{"compound": "Ca2RuRhO6 (110) surface", "space_group": "C2/m", "system": "11.9 Å thick layer", "method": "r²SCAN", "remark": "doubtful", "average DOS within approximately ±0.2 eV of the Fermi level [states/eV per atom]": 0.328, "max. atomic spin moment m_s [μ_B]": 1.277}